Calculated properties

LiTiO2 (I41/amd), (001) surface
functional: PBE
WF: 2.4 eV

tetragonal SrPd2Si2 (I4/mmm), (001)-oriented surface
functional: r2SCAN+rVV10
WF: 1.7 eV

Ti2AlN (P63/mmc), (10-12) surface
functional: r2SCAN
WF: 3.6 eV

orthorhombic Mg2Au (Pnma), (102)-oriented surface
functional: r2SCAN
WF: 3.5 eV

cubic CaAc3 (Pm-3m), (111)-oriented surface
functional: PBE
WF: 2.9 eV

Li2CdPb (F-43m), (110) surface
functional: r2SCAN
WF: 3.6 eV

orthorhombic SrPtCd (Pnma), (100)-oriented surface
functional: PBE
WF: 2.5 eV

tetragonal La2RuIr (I4/mmm), (001)-oriented surface
functional: r2SCAN+rVV10
WF: 2.1 eV

L10 PtZn, (110)-oriented surface
functional: PBE
WF: 4.7 eV

cubic NaBaPt (F-43m), (110)-oriented surface
functional: PBE
WF: 2.6 eV

C15 LaRu2, (110)-oriented surface
functional: PBE
WF: 3.2 eV

Hf2CS MAX phase (P63/mmc), (0001) surface
functional: r2SCAN+rVV10
WF: 5.2 eV

tetragonal BaIr2B2 (I4/mmm), (001)-oriented surface
functional: r2SCAN+rVV10
WF: 2.3 eV

Hf2Ge (I4/mcm), (112) surface
functional: r2SCAN
WF: 3.7 eV

RbRu2P2 (I4/mmm), (001) surface
functional: PBE
WF: 1.1 eV

cubic BaLa3 (Pm-3m), (110)-oriented surface
functional: PBE
WF: 2.9 eV

BaRhGa (P4/nmm), (001) surface
functional: PBE
WF: 2.1 eV

tetragonal CaPtAl4Si2 (P4/mmm), (001)-oriented surface
functional: r2SCAN
WF: 3.1 eV

ReIr2 (I4/mmm), (103) surface
functional: PBE
WF: 5.3 eV

tetragonal Au2Be (I4/mmm), (001)-oriented surface
functional: PBE
WF: 5.0 eV

CsPtPb4 (P4/nbm), (001) surface
functional: PBE
WF: 1.4 eV

orthorhombic NaTh4Co4 (Pmmn), (001)-oriented surface, treated as non-magnetic
functional: r2SCAN+rVV10
WF: 3.0 eV

Ba2CaPd2 (P4/mbm), (310) surface
functional: r2SCAN
WF: 2.4 eV

RaBaPt2P2 (P21), (100) surface
functional: r2SCAN
WF: 2.4 eV